Calculations on the reaction F* + H* → HF(g) (recombinative desorption) at facing atoms of two dimer rows (Ge-F and Sn-H) on otherwise clean germanium (001)-(2×1) surface (2.56 nm² surface cell) with r2SCAN+rVV10 yield a transition-state interatomic distance of the F–H bond made in the reaction of 1.34 angstrom, a R(Sn-H) in the transition-state geometry, bond broken of 1.97 angstrom, a R(Ge-F) in the transition-state geometry, bond broken of 2.01 angstrom and a lower bound on the imaginary frequency of the transition state of 1100 cm⁻¹.